Calculated properties

tetragonal PdPtSb (P4/nmm)
functional: r2SCAN meta-GGA
L* (CIELAB colour): 77
redness (a*): 2
b* (CIELAB color): 9
chroma (C*ab): 10

monoclinic W₂Ni₅Pt₅ (C2/m)
functional: r2SCAN meta-GGA
L* (CIELAB colour): 85
redness (a*): -1
b* (CIELAB color): 1
chroma (C*ab): 1

CaRh6SbAs3 (P-6m2)
functional: r2SCAN meta-GGA
L* (CIELAB colour): 77
redness (a*): -3
b* (CIELAB color): 2
chroma (C*ab): 4

tetragonal SrCa₄Mg₅ (P4/mmm)
functional: r2SCAN meta-GGA
L* (CIELAB colour): 82
redness (a*): -3
b* (CIELAB color): 1
chroma (C*ab): 3

tetragonal Ta₃Nb₂Pt (P4/mmm)
functional: r2SCAN meta-GGA
L* (CIELAB colour): 83
redness (a*): 0.00
b* (CIELAB color): 8
chroma (C*ab): 9

Nb3Ni2Pt3 (Immm)
functional: r2SCAN meta-GGA
L* (CIELAB colour): 83
redness (a*): -1
b* (CIELAB color): 5
chroma (C*ab): 5

tetragonal VPd₂Au₂ (I4/mmm)
functional: r2SCAN meta-GGA
L* (CIELAB colour): 84
redness (a*): -2
b* (CIELAB color): 7
chroma (C*ab): 7

orthorhombic CaYAu₄ (Amm2)
functional: r2SCAN meta-GGA
L* (CIELAB colour): 82
redness (a*): -6
b* (CIELAB color): 14
chroma (C*ab): 15

orthorhombic Ti₄BC₂ (Cmcm)
functional: r2SCAN meta-GGA
L* (CIELAB colour): 74
redness (a*): 2
b* (CIELAB color): 3
chroma (C*ab): 4

Sc3ZrPt2 (Pmc21)
functional: r2SCAN meta-GGA
L* (CIELAB colour): 75
redness (a*): 0.00
b* (CIELAB color): 8
chroma (C*ab): 8

orthorhombic ScNb₂Ru₅B₂ (Cmmm)
functional: r2SCAN meta-GGA
L* (CIELAB colour): 80
redness (a*): 0.00
b* (CIELAB color): 0.00
chroma (C*ab): 0.00

tetragonal Sc₂NiRh (P4/mmm)
functional: r2SCAN meta-GGA
L* (CIELAB colour): 68
redness (a*): 11
b* (CIELAB color): 9
chroma (C*ab): 15

hexagonal HfRhIr (P6₃/mmc)
functional: r2SCAN meta-GGA
L* (CIELAB colour): 75
redness (a*): 3
b* (CIELAB color): -6
chroma (C*ab): 7

monoclinic Pt₈Zn₂Sb (C2/m)
functional: r2SCAN meta-GGA
L* (CIELAB colour): 82
redness (a*): 0.00
b* (CIELAB color): 4
chroma (C*ab): 4

Co2HfGe (Fm-3m)
functional: r2SCAN meta-GGA
L* (CIELAB colour): 78
redness (a*): -9
b* (CIELAB color): 8
chroma (C*ab): 12

orthorhombic Zr₂Pd₈Si (Immm)
functional: r2SCAN meta-GGA
L* (CIELAB colour): 77
redness (a*): -3
b* (CIELAB color): 0.00
chroma (C*ab): 3